Within LAK on r²SCAN geometries, an In atom (neighbours O at 2.01, 2.10 and 2.15 Å; H at 1.78 Å; nearest metal Ga at 3.17 Å; 1.78 Å from the defect) at an O vacancy holding two H (charge 0; as two H on metals; the missing O was bonded to 3 In and 1 Zn; nearest metals In at 2.1 Å, In at 2.3 Å, Zn at 2.3 Å, In at 2.4 Å and Zn at 2.9 Å) in amorphous InGaZnO4 (remark: such values missed their lab check, which had only other elements; a learned potential made the glass; includes a lasting rearrangement of the glass) is found to have a C_Q(¹¹⁵In) of -315 MHz and a ηQ of 0.47.